Calculated properties

Calculations on Na2PdH6 in Fm-3m, no. 225 (+3% uniaxial strain along [001], other dimensions held) with PET-MAD-S 1.6 (machine-learned potential) yield an energy relative to the unstrained structure of 1.408 meV atom⁻¹ and a σ_uniaxial (tensile > 0) of 1.363 GPa.
Calculations on AgHg2GaTe4 in I-42m, no. 121 (-2.4% biaxial strain in the (001) plane) with PET-OMAD-S+D3(BJ) (machine-learned potential) yield an energy relative to the unstrained structure of 4.422 meV atom⁻¹ and an average in-plane normal stress (+ tensile, − compressive) of -0.954 GPa.
With DFT (r2SCAN), we obtain for Ba4Zr3PbO12 in Im-3m (+1.6% uniaxial strain along [111]) an energy relative to the unstrained structure of 2.520 meV atom⁻¹ and a σ_uniaxial (tensile > 0) of 3.339 GPa.
Calculations on Ti4TaCo3 in P4/mmm, no. 123 (+0.8% uniaxial strain along [110]) with PET-OMat-S (machine-learned potential) yield an energy relative to the unstrained structure of 0.350 meV atom⁻¹ and a σ_uniaxial (tensile > 0) of 0.990 GPa.
Calculations on ordered HfS1.5Se0.5 in Pm, no. 6 (-2.25% biaxial strain in the (100) plane, other dimensions held) with r2SCAN+D3(BJ) yield an energy relative to the unstrained structure of 13.13 meV atom⁻¹ and an average in-plane normal stress (+ tensile, − compressive) of -4.231 GPa.
With DFT (LDA), we obtain for Mo2STe3 in P-3m1 (-3% biaxial strain in the (0001) plane, other dimensions held) an energy relative to the unstrained structure of 27.25 meV atom⁻¹ and an average in-plane normal stress (+ tensile, − compressive) of -6.963 GPa.
Calculations on GaAl4N2P3 in I-4m2, no. 119 (+1.6% biaxial strain in the (001) plane) with DFT (LDA) yield an energy relative to the unstrained structure of 3.713 meV atom⁻¹ and an average in-plane normal stress (+ tensile, − compressive) of 2.444 GPa.
Calculations on Cs2Pb2I2Cl3Br in Amm2 (+1.8% shear strain between [100] and [001]) with SG4 yield an energy relative to the unstrained structure of 0.160 meV atom⁻¹ and a shear stress τ of 0.076 GPa.
Calculations on ordered Pt3Si0.5Ge1.5 in C2/m, no. 12 (+1.6% uniaxial strain along [100]) with PET-OMAD-S (machine-learned potential) yield an energy relative to the unstrained structure of 1.539 meV atom⁻¹ and a σ_uniaxial (tensile > 0) of 2.004 GPa.
With r2SCAN+D3(BJ), we obtain for Te2Se in R3m (+2.4% biaxial strain in the (0001) plane, other dimensions held) an energy relative to the unstrained structure of 9.258 meV atom⁻¹ and an average in-plane normal stress (+ tensile, − compressive) of 1.946 GPa.
With PET-OMAD-S (machine-learned potential), we obtain for In2Al2NP3 in Pmm2, no. 25 (+3% uniaxial strain along [010]) an energy relative to the unstrained structure of 6.709 meV atom⁻¹ and a σ_uniaxial (tensile > 0) of 3.492 GPa.
With PET-MAD-S 1.6 (machine-learned potential), we obtain for In2NAs in P3m1, no. 156 (+1.5% biaxial strain in the (10-10) plane) an energy relative to the unstrained structure of 4.130 meV atom⁻¹ and an average in-plane normal stress (+ tensile, − compressive) of 2.062 GPa.